compound	method	interface spacing [Å]
Ir (001) bonded to YF3 (010)	r2SCAN+rVV10	2.39
Tl (0001) bonded to ScPO4 (100)	r2SCAN+rVV10	2.41
Ru (0001) bonded to corundum-structured In2O3 (01−12)	r2SCAN+rVV10	1.92
Ir (111) bonded to NaTaO3 (120)	r2SCAN+rVV10	1.97